MgCu2SiSe4 (Pmn21), B substituting for Si, 1 in 4 | DFT-LDA | calculated widest gap near the Fermi level: 0.864 eV | calculated gap between filled and empty levels: 0.000 eV